Calculated properties

## TaNbMo2As8 (P1)
DFT (LDA) results
energy of formation: -0.4 eV/atom

## CuPt-ordered Ga0.5Al0.5As (R3m, rhombohedral)
PET-OMAD-S+D3(BJ) (machine-learned potential) results
volume: 22 Å³/atom

## rock-salt ZrN (Fm-3m, cubic), neutral N self-interstitial, 32-atom cell, N-rich
AM05 results
remark: doubtful: it includes the strain energy of another functional's geometry
defect formation energy: 2.7 eV

## ZrCuSiAs (P4/nmm), (100) surface, 5.5 Å film
DFT-r2SCAN results
work function: 4.7 eV